Computed values

We ran RPBE//rev-vdW-DF2 on AlI3 on Al/Sc-terminated Al3Sc(111) with 8.6 preadsorbed Cl atoms/nm² (1.16 nm² surface supercell) (remark: the same calculation in rev-vdW-DF2 missed its lab check on clean surfaces) and found that its ΔE_ads (negative for stable adsorption) is 0.65 eV.

When an O atom (neighbours Zn at 1.96 Å (which has 4 O), Zn at 1.98 Å (4 O), Zn at 2.03 Å (4 O), In at 2.20 Å (5 O); 2.44 Å from the defect) at an O vacancy (charge 0; the missing O was bonded to 2 In and 2 Zn; nearest metals In at 1.6 Å, In at 1.9 Å, Zn at 2.3 Å, Zn at 2.7 Å and Zn at 2.9 Å) in a-InGaZnO (In:Ga:Zn = 5:1:6) (smeared by 1 eV, energy axis anchored to the peak position measured for ZnO) is calculated with r2SCAN with half a core hole (remark: not checked against measurements; a learned potential made the glass), the peak photoabsorption cross section in the single-peaked O K-edge spectrum is 1.43 Mb.

We ran optB86b-vdW on a bilayer of α-In2Se3-type In2Te3 (fourfold side down) on α-In2Se3-type In2Te3 (fourfold side up) in AcBbA CbBaC stacking (site letters run upward through the stack, cations lowercase and anions uppercase) (remark: not checked against measurements) and found that its ω_shear (rigid layers) is 12.7 cm⁻¹ and its rigid-layer breathing mode frequency is 17.5 cm⁻¹.

When a zirconium–calcium defect pair (Zr_Al–Ca_Al) in sapphire (aluminum oxide) (most stable configuration of each charge state) is calculated with HSE06 (remark: not checked against measurements), the acceptor ionization energy (0/-) is 6.58 eV, the pressure coefficient of ε(0/-1) − E_V is 15 meV/GPa and the pressure derivative of the (0/-1) level depth below the conduction-band minimum is 36 meV/GPa.